Calculations on O at a vacancy trap on the Al sublattice of cubic Al3Sc (No. 221) (O coordinated by 3 Al and 2 Sc, vacancy formation energy included, O referenced to O2 gas and removed Al to elemental Al) with r²SCAN+rVV10 on rescaled r²SCAN geometries (remark: not checked against measurements) yield a solution energy (without zero-point energy) of -1.93 eV and a solution energy (with zero-point energy from r2SCAN) of -1.92 eV.
With CCSD(T)//ωB97X-D3(BJ), we obtain for gaseous GeClBr (name: bromochlorogermylene) (remark: not checked against measurements) an adiabatic ionization energy of 9.89 eV, a vertical electron affinity of 1.30 eV, an adiabatic electron affinity of 1.54 eV and an anion vertical detachment energy of 1.75 eV.
With DFT (r2SCAN), we obtain for boron interstitial migration in tetragonal TiAl3 (No. 139) (highest saddle point for 3D diffusion, B coordinated by 5 Al and 1 Ti, host Al displaced from lattice sites) a vibrational energy ħω of B in the fixed host (lower of two modes across the path) of 43 meV and a vibrational energy ħω of B in the fixed host (higher of two modes across the path) of 91 meV.
Calculations on La4B4Cl5 (C2/m) (r2SCAN structure, axes b < c < a) with PBEsol + Boltzmann transport with a constant mean free path (remark: the same calculation in r2SCAN missed its lab check; may not be converged; so anisotropic that a polycrystal's value can lie far from the mean; numerically unsure, as it hardly conducts in one direction) yield an apparent carrier density from the size of the mean Hall coefficient at 295 K of 0.0397 ×10²² cm⁻³.
Calculations on a Zn atom (bonded to 3 O; to 4 O without the defect; 3.72 Å from the defect) at interstitial H (charge -1; as a hydroxyl; nearest metals Zn at 2.3 Å, Zn at 2.4 Å, In at 2.5 Å, In at 2.7 Å and In at 3.3 Å) in amorphous In-Ga-Zn-O (In:Ga:Zn = 2:1:2) with DFT (r2SCAN) (remark: such values missed their lab check; a learned potential made the glass; metals trap two of the electrons, and in HSE06 such forms are almost never as stable as charge +1; includes a lasting rearrangement of the glass) yield a quadrupole coupling C_Q of ⁶⁷Zn of 52.6 MHz and a field-gradient asymmetry η of 0.62.
With LAK, we obtain for interstitial O in an Mo(110)-electroded amorphous Al2O3 stack with an areal O excess of 6.2 nm⁻² (distance 3.5 Å to the electrode's outermost atomic plane, interface 1, in the a-Al2O3 layer, 8.9×10¹³ cm⁻²) (remark: one site in one model; the defect moves or rebonds away from this site; only one void was searched; not checked against measurements) a formation energy at the electrode's Fermi level (against O2 molecules) of -4.66 eV.
With r²SCAN+rVV10 on rescaled PBEsol geometries, we obtain for the step along [-111] on the (211) surface of Mo (Im-3m) (unreconstructed, one layer high, from the vicinal (523) surface with terraces 11.1 Å wide) (remark: such dipoles came out smaller than the few measured ones) a step dipole moment per period (positive if it lowers the work function) of -0.043 D.
With DLPNO-CCSD(T)/CBS//B3LYP-D4 plus ωB97M-V/SMD solvation, we obtain for the aqueous cleavage of the Si-Cl bond of SiH3-Cl by acid hydrolysis with H3O⁺ (3 further explicit waters, etchant at 1 mol/L, associative path) (remark: this method missed its lab check; probably too high, as the hydronium must stay beside the bond) a Gibbs energy of the reactant complex relative to the separated reactants (25 °C) of 35.7 kJ/mol, a Gibbs energy of the intermediate relative to the separated reactants (adduct, 25 °C) of 55.4 kJ/mol, a Gibbs energy of the second transition state relative to the separated reactants (Si-Cl breaks and H transfer, 25 °C) of 73.0 kJ/mol and a Gibbs energy of the product complex relative to the separated reactants (25 °C) of 52.0 kJ/mol.